DFT results

titanium vanadium gallium carbide (TiVGaC) (P3̄m1) | r²SCAN | theoretical density: 5.92 g/cm3 | E_hull (compound itself excluded from the hull): 9 meV/atom | atomisation energy per atom: 5.66 eV per atom | density of states at the Fermi energy: 0.34 per eV per atom